Calculated properties

Within r2SCAN+rVV10, trigonal IrLiCs2Cl6 (space group P-3m1, no. 164) is found to have an electron density of states mass of 5.9 m_e, an effective density of conduction states at 300 K of 3.6e+20 per cm³, a distance to the next conduction band of 0.20 eV, a hole mass of 3.9 m_e, a hole density of states mass of 7.3 m_e and an effective density of valence states at 300 K of 4.9e+20 per cm³.
monoclinic Cu5P (space group C2/m, no. 12) was studied in DFT (r2SCAN), where its field gradient Vzz (P) equals -0.72 ×10²¹ V/m² and its field gradient's asymmetry (P) equals 0.54.
Within DFT (r2SCAN), orthorhombic IrZrSi2 (space group Cmcm, no. 63) is found to have a mean interband ε2 from 800 to 2500 nm of 35.
Within r2SCAN+rVV10 shifted to the HSE06 gap, monoclinic InKRb2Cl4 (space group P2/m, no. 10) is found to have an onset of direct absorption at 1 per μm of 4.31 eV, a calculated onset above band gap of 0.20 eV, an onset of direct absorption at 10 per μm of 4.70 eV, a direct absorption at 589 nm of 0.00 per μm and an efficiency of an ideal solar cell 0.5 μm thick by direct absorption of 0.0 %.
Within DFT (r2SCAN), monoclinic AgTeO4 (space group P21/c, no. 14) is found to have a hole mass (at 5° from the normal to the ab plane) of 2.1 m_e, a hole mass (along b) of 2.7 m_e and a hole mass (at 5° from a) of 13 m_e.
tetragonal TcK2CsO4 (space group I-42m, no. 121) was studied in DFT (r2SCAN), where its shear modulus equals 6.8 GPa, its Young's modulus equals 19.0 GPa, its Poisson ratio equals 0.40, its density equals 3.68 g/cm³, its hydrostatic bulk modulus equals 31.3 GPa and its universal anisotropy index equals 11.
triclinic C16H10CdCl2N10S2 (space group P-1, no. 2) was studied in r2SCAN+rVV10, where its energy above hull equals 308 meV/atom, its cohesive energy equals 4.97 eV/atom and its density equals 1.92 g/cm³.
Within r2SCAN+U, cubic TiNi2O4 (space group Fd-3m, no. 227) is found to have an elastic constant (C11) of 281 GPa, an elastic constant (C12) of 153 GPa and an elastic constant (C44) of 82.8 GPa.